SrBaO$_4$ (Pmmm) / DFT-HSE06 (remark: doubtful: two programs disagree under PBEsol) / enthalpy of mixing ΔH$_{mix}$ from the Immm end members SrO$_2$ and BaO$_2$ 31.23 meV atom⁻¹